Calculated properties

vdW-DF2 predicts that CuZr<sub>4</sub>Sc (space group P4/mmm) has a DOS near E<sub>F</sub> (about ±0.2 eV) of 1.256 states/eV per atom.
r2SCAN meta-GGA gives ZrTa<sub>2</sub>C<sub>3</sub> (space group Immm) a DOS near E<sub>F</sub> (about ±0.2 eV) of 0.276 states/eV per atom, a Drude ħω_p (rms average over x, y and z) of 6.817 eV and a product of resistivity and electron mean free path, averaged over directions of 9.202 10⁻¹⁶ Ω m².
SCAN predicts that RuSi2 (space group Fm-3m) has a DOS near E<sub>F</sub> (about ±0.2 eV) of 0.708 states/eV per atom and a mean Fermi speed of 5.856 10⁵ m/s.
r2SCAN meta-GGA gives GaMoTi<sub>2</sub> (space group P4/mmm) (keeping the Ti<sub>2</sub>MoAl lattice) a DOS near E<sub>F</sub> (about ±0.2 eV) of 0.628 states/eV per atom and a mean Fermi speed of 3.785 10⁵ m/s.
HSE06 hybrid DFT predicts that Ta3Ir2NiZnAl2 (space group Amm2) has a DOS near E<sub>F</sub> (about ±0.2 eV) of 0.206 states/eV per atom.
DFT (PBEsol) predicts that NiCoBaAs<sub>2</sub> (space group I-4m2) (keeping the BaCoNiP<sub>2</sub> lattice) has a DOS near E<sub>F</sub> (about ±0.2 eV) of 0.853 states/eV per atom, a spin polarisation in the vicinity of the Fermi level of -8.73 % and a max. atomic spin moment m<sub>s</sub> of 0.564 μB.
OFR2 gives Cu5AuIn2 (space group I4/mmm) (on the lattice of Pd5AuIn2) a DOS near E<sub>F</sub> (about ±0.2 eV) of 0.322 states/eV per atom.
SCAN predicts that ScTiAl6 (space group P4/mmm) has a DOS near E<sub>F</sub> (about ±0.2 eV) of 0.345 states/eV per atom.
DFT (PBEsol) gives GaAlIn2S4 (space group I-42m, no. 121) a DOS near E<sub>F</sub> (about ±0.2 eV) of 0.062 states/eV per atom.
DFT-LDA predicts that PtSiP<sub>2</sub> (space group P-4m2) has a DOS near E<sub>F</sub> (about ±0.2 eV) of 0.270 states/eV per atom, a mean Fermi speed of 6.198 10⁵ m/s, a shear modulus (VRH average) of 40.75 GPa, a Hill Young's modulus E<sub>H</sub> of 110.7 GPa, an elastic stiffness constant C<sub>11</sub> of 170.8 GPa and an elastic stiffness constant C<sub>12</sub> of 81.38 GPa.
rVV10 gives Sn<sub>2</sub>HfSe<sub>6</sub> (space group R-3) (+2.4% [11-20] uniaxial strain) a DOS near E<sub>F</sub> (about ±0.2 eV) of 0.338 states/eV per atom, a strain energy per atom of 3.139 meV atom⁻¹ and a longitudinal stress in uniaxial tension (+) or compression (−) of 1.481 GPa.
DFT-LDA gives CuAuAl<sub>4</sub> (space group I422) (remark: doubtful) a DOS near E<sub>F</sub> (about ±0.2 eV) of 0.361 states/eV per atom.
revTPSS gives RhVNb<sub>2</sub> (space group P4/mmm) (+1.5% isotropic strain within the (001) plane) a DOS near E<sub>F</sub> (about ±0.2 eV) of 0.900 states/eV per atom, a mean Fermi speed of 2.984 10⁵ m/s, a strain energy per atom of 6.584 meV atom⁻¹ and a ⟨σ<sub>∥</sub>⟩ (tension positive) of 4.575 GPa.
rSCAN predicts that Ti<sub>4</sub>C<sub>3</sub>N (space group P4/mmm) has a DOS near E<sub>F</sub> (about ±0.2 eV) of 0.226 states/eV per atom.
DFT (PBEsol) gives InScSb<sub>2</sub>Te<sub>6</sub> (space group Imm2) (remark: doubtful) a DOS near E<sub>F</sub> (about ±0.2 eV) of 0.386 states/eV per atom.
HSE06 hybrid DFT predicts that HfZr<sub>2</sub>N (space group P6<sub>3</sub>/mmc) has a DOS near E<sub>F</sub> (about ±0.2 eV) of 0.638 states/eV per atom.